[HSE] CsHg2TlTe2Se2 [C2]: median energy of the optical transitions = 4.573 eV
[PBEsol+DMFT] ordered Ta0.75Nb0.25Co2 [P-4m2], Zr(Ta) defect (next to 12 Co and 4 Ta), substitution level 1/6: largest lasting moment of a d shell in the paramagnet = 0.284 μB, largest instantaneous moment of a d shell = 1.755 μB
[PET-OMat-S (machine-learned potential)] IrNi3Ge2 [Pmc21], Ga(Ge) defect (next to 4 Ir and 5 Ni), substitution level 1/8: substitution energy = -0.20 eV
[optB88-vdW] niobium diselenide (NbSe2) [P63/mmc], Cu(Nb) defect (site 2 of 2), substitution level 1/12 (remark: doubtful: it includes the strain energy of another functional's geometry): substitution energy = 3.58 eV
[rVV10] V2S [P4/nmm], ultrathin sheet, 2 monolayers: work function = 4.51 eV
[rev-vdW-DF2] HfTi4NbN6 [P4mm], neutral Ti(Nb) defect, simulation box of 48 atoms: density of states within about 0.4 eV of the Fermi level = 0.417 states/eV per atom
[r²SCAN] Ag2In2S3O [Pm]: volume = 20.3 Å³ per atom
[HSE12] ordered Ga0.75Al0.25P0.25As0.75 [P3m1], S(P) defect, substitution level 1/4: computed gap between filled and empty levels = 0.000 eV
[r²SCAN+rVV10] Sc2HfIr9 [P4/mmm], Cu(Ir) defect (site 1 of 4), substitution level 1/18: substitution energy = 0.67 eV
[PET-OMat-S (machine-learned potential)] La3NiCu3 [C2/m] (remark: without LO-TO splitting): highest zone-center phonon = 199 cm⁻¹
[TPSS] WAl4 [P1], Bi substituting for W (11-fold site), 1 in 6: density of states within about 0.4 eV of the Fermi level = 0.312 states/eV per atom
[optPBE-vdW] 6R-tantalum diselenide, Au(Ta) defect (site 1 of 2), substitution level 1/8 (remark: doubtful: it includes the strain energy of another functional's geometry): substitution energy = 3.07 eV